Calculated properties

HISS predicts that intermetallic Ti5Al2 in C2/m, no. 12 (remark: doubtful: the average over energy may be far from the value at the Fermi level itself, and can even change the other way) has a mean density of states in a window of roughly ±0.2 eV centred on E_F of 0.523 states/eV per atom.
HSE06 predicts that intermetallic Ag9Cu in P4/mmm, no. 123 has a mean density of states in a window of roughly ±0.2 eV centred on E_F of 0.243 states/eV per atom.
HSE06 predicts that Sc2TiN in Immm has a mean density of states in a window of roughly ±0.2 eV centred on E_F of 0.428 states/eV per atom and an average band velocity magnitude at E_F of 3.887 10⁵ m/s.
r2SCAN gives intermetallic ZrVAl2 in I4/mmm, no. 139 (in the TiVAl2 lattice) a mean density of states in a window of roughly ±0.2 eV centred on E_F of 0.518 states/eV per atom, an average band velocity magnitude at E_F of 4.520 10⁵ m/s, a directionally averaged bare plasma frequency of 4.822 eV, an intraband plasma energy for polarisation parallel to the basal plane of 4.767 eV, an intraband plasma frequency ω_p (E ∥ c) of 4.931 eV and a mean ρ_0 × λ over crystal directions of 11.60 10⁻¹⁶ Ω m².
r2SCAN gives intermetallic NbTiAl in Imma, no. 74 (in the NbVAl lattice) a mean density of states in a window of roughly ±0.2 eV centred on E_F of 0.857 states/eV per atom, a directionally averaged bare plasma frequency of 3.991 eV and a mean ρ_0 × λ over crystal directions of 11.29 10⁻¹⁶ Ω m².
HSE06 gives Ni2CuIn3 in Cmmm a mean density of states in a window of roughly ±0.2 eV centred on E_F of 0.292 states/eV per atom.
r2SCAN gives intermetallic ScPtCu in Cmcm, no. 63 a mean density of states in a window of roughly ±0.2 eV centred on E_F of 0.582 states/eV per atom, a directionally averaged bare plasma frequency of 4.196 eV and a mean ρ_0 × λ over crystal directions of 14.53 10⁻¹⁶ Ω m².
mTASK gives intermetallic Cu3Sn4 in C2/m, no. 12 (in the Au3Sn4 lattice) a mean density of states in a window of roughly ±0.2 eV centred on E_F of 0.409 states/eV per atom.
PBEsol+SOC gives intermetallic Co3Ag2Sn in C2/m, no. 12 a mean density of states in a window of roughly ±0.2 eV centred on E_F of 0.886 states/eV per atom, a largest single-site spin moment (m_max) of 1.773 μB and a largest magnitude of the atomic orbital moment μ_L of 0.103 μB.
WC gives intermetallic Ru3AgNi2 in P3m1, no. 156 a mean density of states in a window of roughly ±0.2 eV centred on E_F of 1.104 states/eV per atom, a spin polarization P close to the Fermi level of -32.52 % and a largest single-site spin moment (m_max) of 0.393 μB.
LDA gives intermetallic Ta2Nb3V in R-3m, no. 166 a mean density of states in a window of roughly ±0.2 eV centred on E_F of 0.985 states/eV per atom.
r2SCAN+SOC predicts that Hf4CN3 in Cmmm has a mean density of states in a window of roughly ±0.2 eV centred on E_F of 0.259 states/eV per atom.